formula & space group & theory & remark & hole conductivity effective mass (directional harmonic mean) [m_e] \\
\hline
Mg4AlNbO8 & I-4 & PBE & doubtful & 3.040 \\
Mg2GeHfO6 & Cc & LDA & doubtful & 8.653 \\